Simulation summary

DFT (LDA) gives a neutral Ge-on-Zn antisite (site 2 of 2) in Zn2SnGeO6 (R3) (40-atom cell, from the pure elements) (remark: doubtful: it includes the strain energy of another functional's geometry) a formation energy E_f of 1.77 eV.

PBE+D3(BJ) predicts that a neutral Se vacancy in zinc-blende ZnSe (F-43m) (32-atom cell, Zn-rich) (remark: doubtful: it includes the strain energy of another functional's geometry) has a formation energy E_f of 2.65 eV.

PBE+D3(BJ) predicts that Vac_Se× (site 5 of 7) in W₄Se₇Te (P3m1, trigonal) (36-atom cell, from the pure elements) has a formation energy E_f of 3.13 eV.

DFT-PBEsol gives a neutral Al vacancy (site 1 of 2) in Al4TaNb3O16 (Immm) (24-atom cell, from the pure elements) a formation energy E_f of 12.27 eV.

MACE-MPA-0+D3(BJ) (machine-learned potential) gives Al_Ga× in GaAl₂As₃ (I-4m2, tetragonal) (30-atom cell, from the pure elements) a formation energy E_f of -0.21 eV.

DFT-PBE predicts that Vac_P× (3-fold site) in MoNiP (P-62m, hexagonal) (27-atom cell, from the pure elements) (remark: doubtful: it includes the strain energy of another functional's geometry) has a formation energy E_f of 2.64 eV.

MACE-MPA-0 (machine-learned potential) predicts that a neutral O interstitial in Os (P63/mmc) (36-atom cell, from the pure elements) has a formation energy E_f of 3.24 eV.

DFT-PBE gives Au_Pb× in MgYAuPb (I-4m2, tetragonal) (under -1% of biaxial strain in the (001) plane, 32-atom cell, from the pure elements) a formation energy E_f of -1.24 eV.